[PET-OMat-S (machine-learned potential)] ordered PtGe0.5Si0.5 (P4/mmm, tetragonal): average volume per atom = 16 A^3/atom
[DFT-r2SCAN] ordered In0.5Al0.5N (P3m1, trigonal), ε_biax = -1.6% in the (0001) plane: average volume per atom = 13 A^3/atom